the gas-phase ion-pair formation e⁻ + HfHCl3 → HfCl3⁺ + H⁻ + e⁻ by PBE0-D3(BJ)//ωB97X-D3(BJ) (remark: not checked against measurements) -> thermochemical threshold at 0 K 10.30 eV
gas-phase ion-pair formation e⁻ + ZrMe2 → ZrMe⁺ + CH3⁻ + e⁻ by CCSD(T)//ωB97X-D3(BJ) (remark: not checked against measurements; a ground state's spin is unsure) -> thermochemical threshold at 0 K 9.07 eV
dissociative attachment of a free electron to NiOF (gas phase, products NiO⁻ and F) by B2GP-PLYP-D3(BJ)//ωB97X-D3(BJ) (remark: not checked against measurements; a ground state's spin is unsure) -> thermochemical threshold at 0 K 3.62 eV
the gas-phase dissociative ionization e⁻ + GaH2(OiPr) → GaH(OiPr) + H⁺ + 2 e⁻ by r2SCAN-D4//ωB97X-D3(BJ) (remark: not checked against measurements) -> thermochemical threshold at 0 K 16.84 eV